PBEsol gives B34BiHgSc7Zr11 (P3m1) a volume of 10.7 Å³ per atom.

r2SCAN gives Al3OsTa2 (P63/mmc) an energy of formation of -0.47 eV per atom.

r2SCAN gives HHf2Te (P4/nmm) an energy of formation of -0.58 eV per atom.

r²SCAN+U gives NiO6WY (Pna21) a bulk modulus of 167 GPa.

r2SCAN gives (NH4)3KSn4F12 (P1) a density of 3.14 g/cm³, an energy above competing phases of 19 meV/atom and a cohesive energy of 3.70 eV/atom.

r²SCAN+rVV10 gives LuNaTe2 (R-3m) a volume of 30.0 Å³ per atom.

r²SCAN+rVV10 predicts that BiCa4I5 (C2/m) has a net moment of 0.00 μB per atom.

r²SCAN+rVV10 gives Cs3AgSn4 (P-4m2) an energy of formation of -0.32 eV per atom.

r²SCAN+rVV10 gives Bi4NaS7(0001) (P-3m1) a surface energy of 0.16 J/m².

r²SCAN+rVV10 gives a neutral Se vacancy in zinc-blende CdSe (F-43m) a change of the net moment by a vacancy of 0.00 μB.

r²SCAN+rVV10 predicts that S3Se2Ta11 (P21/m) has a bulk modulus of 125 GPa.

r2SCAN predicts that LiN3Zr2 (P3112) has an electronic permittivity by r2SCAN of 9.19.